Simulation summary

Formula	System	Method	Remark	Result
Si(110) with each top-layer Si atom bearing one H	reaction Si-H* + SiH3(NiPr2) → Si-SiH3* + HNiPr2 (ligand exchange on a hydrogen-ended surface), slab model with a 1.25 nm² lateral cell	r2SCAN+rVV10	not checked against measurements	reactant adsorption energy (negative if bound) -0.44 eV; E(separated products) − E(separated reactants) 0.07 eV; pre-desorption reaction energy, from separated reactants to adsorbed products -0.21 eV; desorption energy E_des (gaseous product) 0.28 eV
Cu(111) clean surface	reaction TaCl5 → TaCl4* + Cl* (dissociative adsorption), slab model with a 0.88 nm² lateral cell	r2SCAN+rVV10	not checked against measurements	reactant adsorption energy (negative if bound) -1.61 eV; reaction energy ΔE, separated reactants → product -1.83 eV; reaction energy at the most stable site found, from separated reactants to product -2.04 eV
clean (101̄0) face of InN	reaction C3H8(g) → CH(CH3)2* + H* (dissociative adsorption; CH(CH3)2 goes to the In atom and H to the N atom) at two bonded surface atoms (bare In and bare N), slab model with a 1.61 nm² lateral cell	HSE06-D3(BJ)//r2SCAN+rVV10	not checked against measurements	reactant adsorption energy (negative if bound) -0.57 eV; reaction energy ΔE, separated reactants → product -1.84 eV
(101) face of α-cristobalite (SiO₂) bearing 4.9 single silanols (≡Si–OH) per square nanometre	reaction O-Zr(NMe2)3* + H2 → O-ZrH(NMe2)2* + HNMe2 (co-reactant's ligand exchange; following O-H* + Zr(NMe2)4 → O-Zr(NMe2)3* + HNMe2; the grafted Zr is bonded to one O and one OH of the surface), simulation box cross-sectional area: 1.63 nm2	r2SCAN+rVV10	not checked against measurements; the starting surface has a lower form	E_ads before reaction (negative = bound) -0.10 eV; net energy change from isolated reactants to isolated products 1.27 eV; ΔE_rxn (separated reactants → separated products, best site found) 1.00 eV; pre-desorption reaction energy E_rxn (vs. separated reactants) 0.34 eV; desorption energy of the gaseous byproduct 0.93 eV
bare β-Ga₂O₃(010) slab	etch step *Ga + *OH + HF(g) → *Ga-F + H2O(g) (HF turning OH into H2O; once the site has reacted with 1 HF), simulation box with 1.37 nm² in-plane area	HSE06-D3(BJ)//r2SCAN+rVV10	not checked against measurements; the surface is metastable, as it has a lower form	E_ads of the reactant (negative if bound) -0.27 eV; net energy change from isolated reactants to isolated products 0.47 eV; energy change on forming the adsorbed products from the separated reactants -1.21 eV
2×1 reconstruction of the clean Ge(001) surface	reaction H2Se(g) → SeH* + H* (dissociative adsorption) at the two atoms of one dimer (bare Ge and bare Ge), slab model with a 2.56 nm² lateral cell	HSE06-D3(BJ)//r2SCAN+rVV10	not checked against measurements	reactant adsorption energy (negative if bound) -0.95 eV; reaction energy ΔE, separated reactants → product -1.98 eV
La₂O₃ (0001) (hexagonal, hydroxylated, 10.0 OH/nm²)	reaction O-Zr(NEtMe)3* + H2O → O-Zr(NEtMe)2(OH)* + HNEtMe (co-reactant's ligand exchange; following O-H* + Zr(NEtMe)4 → O-Zr(NEtMe)3* + HNEtMe; the grafted Zr is bonded to one O and one OH of the surface), slab model with a 1.20 nm² lateral cell	ωB97M-V//r2SCAN+rVV10	not checked against measurements	reactant adsorption energy (negative if bound) -0.75 eV; E(separated products) − E(separated reactants) -0.21 eV; pre-desorption reaction energy, from separated reactants to adsorbed products -1.47 eV; desorption energy E_des (gaseous product) 1.26 eV
diamond(111), with one H on each top C atom	etch step (*C)3CH + NF2(g) → (*C)3C• + NHF2(g) (NF2• taking H), 0.88 nm² cell	HSE06-D3(BJ)//r2SCAN+rVV10	not checked against measurements; a state is metallic, and so sensitive to the k-mesh; its electronic state is in doubt	E_ads of the reactant (negative if bound) -0.10 eV
ScF₃ (100) facet at its site of sixfold coordination	ligand transfer F* + TiCl4 → Cl* + TiFCl3, which hands Cl to a top Sc atom (originally bonded to 6 F), periodic surface cell, 1.62 nm² in area	RPBE//r2SCAN+rVV10	not checked against measurements	reactant adsorption energy before reaction (negative means binding) 0.05 eV; energy of reaction between the separated reactants and the separated products 0.08 eV; energy of the adsorbed product state with respect to the separated reactants 0.30 eV; desorption energy of the product molecule -0.22 eV
α-AlF₃(011̄2) with a single AlF₃ ad-unit	ligand transfer F* + SiI(CH3)3 → I* + SiF(CH3)3, which hands I to the added Al atom (originally bonded to 5 F), periodic surface cell, 1.92 nm² in area	r2SCAN+rVV10	not checked against measurements	reactant adsorption energy before reaction (negative means binding) -1.01 eV; energy of the adsorbed product state with respect to the separated reactants -0.69 eV; E_rxn for the most stable form of the surface found, isolated reactants to isolated products -0.03 eV
bare GaN(10-10)	reaction SiH3(NiPr2) → SiH3* + NiPr2* (dissociative adsorption), simulation box cross-sectional area: 0.99 nm2	rev-vdW-DF2//r2SCAN+rVV10	not checked against measurements	E_ads before reaction (negative = bound) -1.17 eV
Si₀.₅Ge₀.₅(100)-(2×1) with one Cl per dimer atom	etch step (*Si)SiCl3 + H(g) → *Si• + SiHCl3(g) (H• breaking the last Si-Si back bond; once the site has reacted with 2 Cl2), site with one Si initially bonded to three Cl (2.05, 2.06, 2.06 Å) and one Si (2.46 Å), cell area 1.22 nm²	HSE06-D3(BJ)//r2SCAN+rVV10 with a ωB97M-V cluster correction	not checked against measurements; includes the strain of a crowded layer; one random arrangement of the alloy	reactant adsorption energy before reaction (negative means binding) 0.03 eV
Pd(111) clean surface	reaction MoCl5 → MoCl4* + Cl* (dissociative adsorption), slab model with a 1.05 nm² lateral cell	RPBE//r2SCAN+rVV10	not checked against measurements; its electronic state is in doubt	reactant adsorption energy (negative if bound) -0.94 eV; reaction energy ΔE, separated reactants → product -1.01 eV; reaction energy at the most stable site found, from separated reactants to product -0.99 eV
amorphous Ta₂O₅ with 4.7×10¹⁴ OH/cm²	reaction O-AlMe(OiPr)* + H2O → O-Al(OH)(OiPr)* + CH4 (co-reactant's ligand exchange; following O-H* + AlMe2(OiPr) → O-AlMe(OiPr)* + CH4; the grafted Al is bonded to one O and one OH of the surface), slab model with a 1.27 nm² lateral cell	ωB97M-V//r2SCAN+rVV10	not checked against measurements; one patch of a glass that a learned potential made	reactant adsorption energy (negative if bound) -0.63 eV; E(separated products) − E(separated reactants) -1.29 eV; reaction energy ΔE, separated reactants → separated products, at the most favorable site found -1.39 eV; pre-desorption reaction energy, from separated reactants to adsorbed products -1.55 eV; desorption energy E_des (gaseous product) 0.26 eV
fluorinated α-Al₂O₃ (0001) surface with an F coverage of 10.2 nm⁻²	ligand transfer F* + SiCl(CH3)3 → Cl* + SiF(CH3)3, which hands Cl to a top Al atom (originally bonded to 2 O and 2 F), periodic surface cell, 1.37 nm² in area	ωB97M-V//r2SCAN+rVV10	not checked against measurements; the starting site has a lower form	reactant adsorption energy before reaction (negative means binding) -0.86 eV; energy of reaction between the separated reactants and the separated products -0.21 eV; energy of the adsorbed product state with respect to the separated reactants -1.15 eV; desorption energy of the product molecule 0.94 eV
otherwise hydrogen-covered 4H-SiC(0001̄)	reaction PH3(g) → PH2* + H* (dissociative adsorption) at two neighbouring top atoms (bare C and bare C), slab model with a 0.98 nm² lateral cell	HSE06-D3(BJ)//r2SCAN+rVV10	not checked against measurements	reactant adsorption energy (negative if bound) -1.92 eV; reaction energy ΔE, separated reactants → product -4.27 eV
(011̄2) facet of InF₃	ligand transfer F* + SnCl4 → Cl* + SnFCl3, which hands Cl to a top In atom (originally bonded to 6 F), periodic surface cell, 1.17 nm² in area	RPBE//r2SCAN+rVV10	not checked against measurements	reactant adsorption energy before reaction (negative means binding) 0.33 eV; energy of reaction between the separated reactants and the separated products 0.09 eV; energy of the adsorbed product state with respect to the separated reactants 0.39 eV; desorption energy of the product molecule -0.31 eV
bare monoclinic ZrO2(001)	etch step *ZrBr + HBr(g) → *ZrBr-Br + H (on 1 O), where Br is shared with Zr (HBr splitting its H-Br bond; once the site has reacted with 1 HBr), 1.07 nm² cell	RPBE//r2SCAN+rVV10	not checked against measurements; the surface is metastable, as it has a lower form	E_ads of the reactant (negative if bound) 0.11 eV; ΔE (separated reactants → product) -0.29 eV
adsorbate-free InAs(001)-β2(2×4)	reaction H2O(g) → OH* + H* (dissociative adsorption; OH goes to the In atom and H to the As atom) at a threefold atom at the trench's edge and the dimer atom that it bears (bare In and bare As), slab model with a 2.96 nm² lateral cell	RPBE//r2SCAN+rVV10	not checked against measurements	reactant adsorption energy (negative if bound) -0.28 eV; reaction energy ΔE, separated reactants → product 0.24 eV
(110) facet of MgF₂	ligand transfer F* + SiCl(CH3)3 → Cl* + SiF(CH3)3, which hands Cl to a top Mg atom (originally bonded to 5 F), periodic surface cell, 1.58 nm² in area	r2SCAN+rVV10	not checked against measurements	reactant adsorption energy before reaction (negative means binding) -1.03 eV; energy of the adsorbed product state with respect to the separated reactants -0.69 eV
ML MoS₂ with 1/16 of its upper-layer S sites vacant	etch step ClF3(g) → ClF2 (near the surface, with no covalent bond to it) + F (on 3 Mo), where the ClF2 is held as an anion (ClF3 breaking its Cl-F bond), simulation box with 1.40 nm² in-plane area	r2SCAN+rVV10	not checked against measurements	E_ads of the reactant (negative if bound) -0.42 eV; ΔE (separated reactants → product) -4.15 eV
clean NiO(100) surface	etch step COF2(g) → COF (on 1 Ni and 1 O) + F (on 2 Ni), with the surface's Ni-O parted (COF2 breaking its C-F bond), periodic surface cell, 1.38 nm² in area	rev-vdW-DF2//r2SCAN+rVV10	not checked against measurements; no Hubbard U; the adsorbed state is a chemically bound adduct; the path starts from an adduct	reactant adsorption energy before reaction (negative means binding) -0.85 eV
β-Si₃N₄(0001) with a mixed termination of 6.0 NH₂ nm⁻² and 6.0 NH nm⁻²	etch step (*N)2SiF2 + PF3(g) → (*N)SiF3 + *N(PF2) (PF3 breaking the Si-N back bond; once the site has reacted with 1 HF; the site also has a dative bond to *NH2), simulation box with 1.50 nm² in-plane area	HSE06-D3(BJ)//r2SCAN+rVV10 with a ωB97M-V cluster correction	not checked against measurements	E_ads of the reactant (negative if bound) -0.43 eV
fluorinated rutile SnO₂(110) (9.3 F/nm²)	ligand transfer F* + Hhfac → hfac* + HF, which hands hfac to a top Sn atom (originally bonded to 5 O and 1 F), periodic surface cell, 1.29 nm² in area	RPBE//r2SCAN+rVV10	not checked against measurements; sensitive to the slab's thickness	reactant adsorption energy before reaction (negative means binding) 0.35 eV; energy of the adsorbed product state with respect to the separated reactants 1.52 eV; E_rxn for the most stable form of the surface found, isolated reactants to isolated products 1.44 eV
clean CuO(111) surface	ligand transfer O* + Hacac → O-H* + acac*, which hands acac to a top Cu atom (originally bonded to 3 O), periodic surface cell, 1.39 nm² in area	HSE06-D3(BJ)//r2SCAN+rVV10	not checked against measurements; r2SCAN+rVV10 distorts this crystal's cell	reactant adsorption energy before reaction (negative means binding) -1.17 eV; ΔE_rxn (separated reactants → product) -1.81 eV; reaction energy from the separated reactants to the product, in the surface's lowest form found -2.34 eV
a-Si₂N₂O (1.7 NH₂ nm⁻², 3.4 OH nm⁻², 3.4 NH nm⁻²)	etch step (*O)SiF3 + H2O(g) → *OH + SiF3(OH)(g) (H2O breaking the last Si-O back bond; once the site has reacted with 2 HF; the site also has a dative bond to *NH2), Si with initial-state bonds to F at 1.64, 1.64 and 1.67 Å, to N at 1.74 Å and to O at 1.77 Å, 1.77 Å bond cleaving, in a 1.18 nm² cell	rev-vdW-DF2//r2SCAN+rVV10	not checked against measurements; one patch of a glass that a learned potential made; one site of one small amorphous model; the reference surface relaxed to a lower form; the surface is metastable, as it has a lower form	E_ads of the reactant (negative if bound) -0.52 eV; reaction energy ΔE at the most favourable site found (isolated reactants to isolated products) -0.06 eV
clean Au(111) surface	etch step CH3F(g) → CH3 (on 1 Au) + F (on 2 Au) (CH3F breaking its C-F bond), periodic surface cell, 1.16 nm² in area	r2SCAN+rVV10	not checked against measurements	reactant adsorption energy before reaction (negative means binding) -0.25 eV; ΔE_rxn (separated reactants → product) 0.48 eV
bixbyite In₂O₃(111) ALD starting surface with 3.4 bridging hydroxyls (OH) per nm²	reaction O-H* + InMe2(dmp) → O-InMe2* + NMe2Pr (first ligand exchange; dmp = 3-dimethylaminopropyl), slab model with a 1.78 nm² lateral cell	r2SCAN+rVV10	not checked against measurements; a bond of the adsorbed molecule has already changed	reactant adsorption energy (negative if bound) -1.26 eV
bare wurtzite ZnO(10-10)	reaction H2 → H* + H* (dissociative adsorption), simulation box cross-sectional area: 1.34 nm2	rev-vdW-DF2//r2SCAN+rVV10	not checked against measurements	E_ads before reaction (negative = bound) -0.15 eV; reaction energy from the separated reactants to the product, at the best site found -0.55 eV
AlN(101̄0) clean surface	reaction N2H4 → NHNH2* + H* (dissociative adsorption), slab model with a 0.93 nm² lateral cell	HSE06-D3(BJ)//r2SCAN+rVV10	not checked against measurements	reactant adsorption energy (negative if bound) -2.65 eV; reaction energy ΔE, separated reactants → product -3.30 eV; reaction energy at the most stable site found, from separated reactants to product -3.70 eV